First-principles data

HISS predicts that substitutional Si on the Ga site near the interface of SiO2 on the polar faces of GaN (3.3 Å inside GaN from interface 1, SiO2/GaN on the (0001) Ga face) (remark: one site in one model; one charge is only metastable; the same calculation in HSE06 missed its lab check) has a 0/-1 trap level above the GaN valence band edge of 4.17 eV.
HISS predicts that a V_O–2H complex near the Al2O3/GaN(0001) interface (a-Al2O3/GaN(0001) Ga-face, interface 1, 4.8 Å into the a-Al2O3) (remark: one site in one model; the passivant doesn't stay bonded at the defect; a nearby site is lower; a lower state of another sort isn't counted; the same calculation in HSE06 missed its lab check) has a +4/+2 trap level above the GaN valence band edge of 1.04 eV.
HSE06 hybrid DFT gives a SH-treated Si dangling bond (N3 back-bonded) near the Si3N4/GaN interface on the polar faces (a-Si3N4/GaN(000-1) N-face, interface 2, 1.0 Å into the a-Si3N4) (remark: one site in one model; a lower structure may be missing; the passivant also bonds to other atoms; the passivant doesn't stay bonded at the defect; the defect moves or rebonds away from this site; a nearby site is lower; a lower state of another sort isn't counted; this method missed its lab check) a +2/0 trap level above the GaN valence band edge of 2.29 eV.
HSE06 hybrid DFT gives H_i near the HfO2/GaN(0001) interface (Ga-face (0001) GaN against a-HfO2, interface 1, 1.0 Å into the amorphous side, neighbours 1 O (charge +1) or 2 Hf (charge -1)) (remark: one site in one model; not converged with the cell's size; this method missed its lab check) a +1/-1 trap level above the GaN valence band edge of 2.63 eV, a depth of the (+1/-1) level below the GaN conduction band minimum of 0.58 eV, a (+1/-1) charge transition level above the VBM of amorphous HfO2 of 3.63 eV and a depth of the (+1/-1) defect level below the conduction band edge of amorphous HfO2 of 1.93 eV.
HISS gives a V_N–2H complex near the Al2SiO5/GaN(0001) interface (1.5 Å inside GaN from interface 1, Al2SiO5/GaN on the (0001) Ga face) (remark: one site in one model; the defect moves or rebonds away from this site; includes a wider rearrangement of the stack; its depth differs with its charge; the same calculation in HSE06 missed its lab check) a +3/+1 trap level above the GaN valence band edge of 2.29 eV.